Computed values

1. initially bare amorphous InGaZnO4, then modified (O replaced by 2 F: 3.4 per nm²), recoil ejection of GaF from the surface, kick along the outward normal to the group GaF as a whole with ligands that it shared with its neighbours, which has 2 Ga-O, 2 Ga-F and 1 F-Zn bonds to the surface and whose Ga lies 1.52 Å below the highest atom, 1.16 nm² cell at 0 K: r²SCAN (remark: a learned potential made the glass) mean length of its Ga-O bonds to the surface before the kick 1.91 Å, mean length of its Ga-F bonds to the surface before the kick 1.92 Å, F–Zn bond length to the surface before the recoil 1.97 Å, intragroup Ga-F bond length before the kick 1.88 Å, pre-recoil total Bader charge of the fragment 1.31 e, pre-recoil Bader charge QB of the Ga that receives the kick 2.03 e